{"compound": "a-InGaZnO4 with 6.9 surface OH sites per nm²", "system": "band of the Ga-O stretch of O bonded to two Ga and In (one mode per cell) at the reacting site before the step O-GaMe2* + H2O → O-GaMe(OH)* + CH4 (earlier: GaMe3 binds at O-H and loses Me as CH4), 1.2 nm² supercell", "method": "rev-vdW-DF2", "remark": "one small patch, and a learned potential made the glass", "bond length averaged over the stretching bonds [Å]": 1.893}
{"compound": "OH-covered monoclinic HfO2(-111) (2.3 terminal OH nm⁻², 2.3 bridging OH nm⁻²)", "system": "band of the O-H stretch of OH bonded to Hf (one mode per cell) at the reacting site before the step O-H* + SiH3(NSi2H6) → O-SiH3* + disilazane, 1.3 nm² supercell", "method": "rev-vdW-DF2", "bond length averaged over the stretching bonds [Å]": 0.972}
{"compound": "(101) surface of α-cristobalite SiO2 with 4.9 Q³ silanols/nm²", "system": "band of the antisymmetric N-C stretch of CH2 bonded to C and N (mixed with the skeletal bend at CH2 bonded to two C; one mode per cell) at the reacting site after the step O-H* + SiMe3(NC4H8) → O-SiMe2(NC4H8)* + CH4, 1.6 nm² supercell", "method": "r2SCAN+rVV10", "remark": "the product may have lower forms", "bond length averaged over the stretching bonds [Å]": 1.480, "Cartesian spring constant between the bonded atoms along the internuclear axis [eV/Å²]": 15.6, "fraction of the band's vibrational character from the assigned motion [%]": 47}
{"compound": "β-Si3N4(0001) with 6.0 NH2 and 6.0 NH per nm²", "system": "band of the symmetric C-H stretch of CH3 bonded to O (2 modes per cell) at the reacting site after the step N-H* + Si(nPr)(OMe)3 → N-Si(nPr)(OMe)2* + MeOH, 1.5 nm² cell", "method": "rev-vdW-DF2", "remark": "the product may have lower forms", "bond length averaged over the stretching bonds [Å]": 1.105}
{"compound": "hydroxylated α-Al2O3(0001) surface with 15.3 bridging OH groups per nm²", "system": "band of the Al-O stretch of OH bonded to two Al (the higher in wavenumber of 2 such; one mode per cell) at the reacting site after the step O-SiMe3* + TiCl4 → O-TiCl3* + SiMe3Cl (earlier: SiMe3(NMe2) binds at O-H and loses NMe2 as HNMe2), 1.4 nm² supercell", "method": "DFT-PBEsol", "remark": "the product may have lower forms", "bond length averaged over the stretching bonds [Å]": 1.809}
{"compound": "pristine Mo(110)", "system": "band of the B-Cl stretch of Cl bonded to B and two Mo (mixed with the Mo-B stretch of B bonded to two Cl and three Mo; B-Cl stretch of Cl bonded to B and Mo; one mode per cell) at the reacting site after the step BCl3 → BCl2* + Cl*, 1.1 nm² supercell", "method": "rev-vdW-DF2", "remark": "the product may have lower forms", "bond length averaged over the stretching bonds [Å]": 1.931}
{"compound": "pristine Ru(0001)", "system": "band of the symmetric Ru-Al stretch of Al bonded to three Ru (one mode per cell) at the reacting site after the step AlMe2* → AlMe* + Me* (earlier: AlMe3 monomer dissociates at its bond to Me), 1.0 nm² supercell", "method": "DFT-PBEsol", "remark": "one Me had left the Al atom beforehand, which the equation doesn't show; the product may have lower forms", "bond length averaged over the stretching bonds [Å]": 2.467}